Computed values

aqueous cleavage of the Si-Br bond of Si(SiH3)3-Br (a cluster model of silicon after a halogen's etch) by water (helped by F⁻), plus 3 explicit H2O, etchant conc. 1 M, proceeding associatively by r2SCAN-D4/SMD//B3LYP-D4 (remark: this method missed its lab check; no saddle was found, so a constrained structure stands in for it; in ωB97M-V/SMD it lies below a neighboring minimum, so is no barrier from that side) => Gibbs free energy of the first transition state (Si-O bond formation) relative to the separated reactants at 25 °C 26.4 kJ mol⁻¹
Cl-covered Ag(100) at a coverage of 18.1 Cl atoms/nm², starting from the clean surface, 1.33 nm² slab cell by r2SCAN+rVV10 (remark: a rebuilt layer, which a real surface needn't reach; this method missed its lab check on level shifts) => work function 6.52 eV, ΔΦ relative to the unmodified surface 2.25 eV
gas-phase reaction GaCl2(NHMe) → GaHCl2 + HN=CH2 by r2SCAN-D4//PBE0-D3(BJ) (remark: not checked against measurements) => one-step enthalpy of the transition state relative to the reactants at 298 K 169.5 kJ mol⁻¹
the Si adatom on Hf/Si-terminated FeB-type HfSi(001), ideal cut, lowest-energy termination by RPBE (remark: the same calculation in r2SCAN missed its lab check on pure metals' adatoms; this ideal face wouldn't be stable in equilibrium) => Em∥, migration barrier in the [010] direction 1.16 eV